Calculated properties

double perovskite barium gadolinium tantalum oxide (space group I4/m) | r²SCAN | V/N: 15.4 Å3/atom